Fe$_{2}$O(BO$_{3}$) (space group Pmc2$_{1}$); HSE; computed lowest direct bandgap: 0.76 eV
tetragonal Na₂BaGeTe₄ (space group I4̄2m, tetragonal); r2SCAN+rVV10 shifted to the HSE06 gap; refractive index perpendicular to the c axis at 589 nm: 3.15; c-axis refractive index at 589 nm: 3.11
InCl$_{2}$F (space group Immm); r2SCAN+rVV10; in-plane electron effective mass: 0.40 m_0; electron effective mass m$_{n}$* (density of states): 0.44 m_0; conduction band effective density of states N$_{c}$ at 300 K: 7.2e+18 cm^-3; energy separation between the two lowest conduction bands: 3.95 eV; hole effective mass m$_{h}$*: 3.4 m_0; intralayer hole effective mass: 6.2 m_0
Nd2MgFeO6 (space group P21/c); r2SCAN+U; b-axis hole mass m$_{h}$,b: 12 m_0; m$_{h}$* (3° from a): 15 m_0; hole effective mass m$_{h}$* at 3° from the (001) normal: 40 m_0
Sr$_{3}$Au$_{2}$Bi$_{2}$ (space group C2/m); r2SCAN+rVV10; real part of the dielectric function at 633 nm: 7.8; dielectric loss factor ε″ at 633 nm wavelength: 8.3
La$_{2}$Rh$_{3}$CuAs$_{4}$ (space group P$\bar{4}$m2); r²SCAN; worst-axis resistivity scaling figure of merit ρ$_{0}$ × λ: 54.5 ×10⁻¹⁶ Ω m²
Hf$_{3}$Mn$_{2}$Ni (space group P4/mmm); r²SCAN; occupation n_5d per Hf atom: 3.2; band center ε_5d − E$_{F}$ of occupied Hf states: -2.16 eV; occupation n_3d per Mn atom: 6.0; band center ε_3d − E$_{F}$ of occupied Mn states: -1.10 eV; occupation n_3d per Ni atom: 8.8; band center ε_3d − E$_{F}$ of occupied Ni states: -2.37 eV
LiGaAs$_{2}$O$_{7}$ (space group C2); r2SCAN + spin-orbit coupling; r2SCAN band gap with spin-orbit coupling: 3.77 eV